Task: estimate the r²SCAN+rVV10 result for Tl2SiS3 (P-1).
Answer: isochoric specific heat at 298 K 0.252 J/(g K)

Task: estimate the DFT (r2SCAN) result for Ti2Pt2AlSb (I-42d, #122) (calculated at 300 K).
Answer: lattice thermal conductivity 15 W/(m K), isotopically pure lattice thermal conductivity 16 W/(m K), lattice thermal conductivity in 100 nm grains 6.4 W/(m K), lattice thermal diffusivity 7.6 mm²/s, isochoric heat capacity 2.03 MJ/(m³ K) and heat capacity weighted anharmonic linewidth percent of frequency 0.52

Q: What does DFT (r2SCAN) give for Ti2GeSi (P21/m, #11) (calculated at 300 K)?
A: The cubic forces at classical thermal displacements percent of harmonic is 13, the four phonon percent of heat carrying phonons scattering is 3 and the tunnelling percent of conductivity is 1.

Task: estimate the r²SCAN+rVV10 result for beta-GeS2.
Answer: vibrational free energy (50 K) 43 meV/atom, vibrational free energy (100 K) 39 meV/atom, vibrational free energy (200 K) 23 meV/atom, vibrational free energy (298 K) -3 meV/atom, vibrational free energy (600 K) -124 meV/atom and vibrational free energy (1000 K) -341 meV/atom

Task: estimate the r²SCAN + spin-orbit coupling result for conduction electrons in Na2PdH4 (I4/mmm, #139).
Answer: Seebeck coefficient at 900 K (doping 1e+18 per cm³) -622 μV/K, Seebeck coefficient at 900 K (doping 1e+19 per cm³) -424 μV/K, Seebeck coefficient at 900 K (doping 1e+20 per cm³) -236 μV/K and Seebeck coefficient at 900 K (doping 1e+21 per cm³) -89 μV/K

Q: What does HSE06 + spin-orbit coupling give for holes in SbP3O9 (Cc) (remark: The holes are so heavy that they may hop rather than move in bands, which the calculation assumes)?
A: The highest power factor over relaxation time (300 K) is 5.6 ×10¹⁰ W/(m K² s), the highest power factor over relaxation time (600 K) is 5.0 ×10¹⁰ W/(m K² s) and the highest power factor over relaxation time (900 K) is 4.0 ×10¹⁰ W/(m K² s).

Q: What does r²SCAN+U+rVV10 give for NiO2 (P63mc, #186) (calculated at 600 K)?
A: The frequency below which heat is carried in 100 nm grains (50%) is 202 cm-1 and the frequency below which heat is carried in 100 nm grains (90%) is 391 cm-1.

Q: What does r²SCAN+U give for LiMnVF6 (P321, #150)?
A: The highest phonon frequency is 619 cm-1, the highest longitudinal phonon frequency at gamma is 619 cm-1, the mean phonon frequency is 289 cm-1, the Debye temperature of the mean phonon frequency is 554 K, the widest phonon gap is 0 cm-1 and the zero point energy is 53.7 meV/atom.